Q: What does PBEsol on HSE06 geometries give for a titanium–oxygen divacancy (VTi–VO) in tetragonal SrTiO3 (charge -1, spin 1/2, on the O site with 4 Sr and 2 Ti at a mean 2.49 Å, about C1 symmetry, nucleus: Sr with 11 O at 2.49 to 2.92 Å, 2.49 Å from the atom with the most spin) (remark: this charge is never the stable one; some of the distortion may be the host's own)?
A: The ⁸⁷Sr quadrupolar coupling constant C_Q is -28.0 MHz and the net unpaired spin inside the atomic Voronoi polyhedron is -0.003 electrons.